Computed values

crystal  symmetry  functional  remark  bulk modulus [GPa]  experiment
CoIrF6  P-3  PET-OMat-S (machine-learned potential)  -  32  -
Tl<sub>2</sub>SnSeTe  P2<sub>1</sub>/m, #11  PET-OMat-S (machine-learned potential)  -  8  -
MnNiSe<sub>2</sub>O<sub>8</sub>  P-3m1, #164  DFT (r2SCAN)  not the ground state  97  -
Sc2Se2Te  Immm  DFT-LDA  -  49  -
tantalum  Pm-3n, #223  DFT (r2SCAN)  -  206  Ta (bcc, Im-3m): bulk modulus 196 GPa
Ca2ZrPbO6  P21/c  SevenNet-0 (machine-learned potential)  -  125  -
Ba<sub>6</sub>Tc<sub>2</sub>N<sub>6</sub>O  R-3, #148  DFT (r2SCAN)  -  53  -
nitrosyl bromide  Pnma, #62  DFT-LDA  -  25  -